According to DFT-PBEsol, rock salt OSr (Fm3̄m) has a polycrystalline Poisson's ratio ν (Hill average) of 0.238, an aggregate compressional wave velocity VP of 5.827 km/s, a S-wave velocity of the polycrystalline material of 3.415 km/s and an elastic-constant Debye temperature TD of 440.1 K. As measured, OSr (Fm-3m) has a Poisson's ratio of 0.212 (300 K, Hill average of single-crystal elastic constants), a longitudinal speed of sound of 5.817 km/s (rock salt, single crystal, 298 K, Hill average from single-crystal constants, ultrasonic pulse), a transverse speed of sound of 3.43 km/s (rock salt, polycrystal) and a Debye temperature of 438.5 K (rock salt, 296 K, from elastic constants, Hill average of single-crystal elastic constants, ultrasonic pulse). According to DFT-PBEsol, N₃Sc₄ (Pm3̄m) has a polycrystalline Poisson's ratio ν (Hill average) of 0.198, an aggregate compressional wave velocity VP of 9.212 km/s, a S-wave velocity of the polycrystalline material of 5.652 km/s and an elastic-constant Debye temperature TD of 795.2 K.